Al3Hf4 in No. 191 by PBEsol + spin-orbit coupling → highest phonon energy 53 meV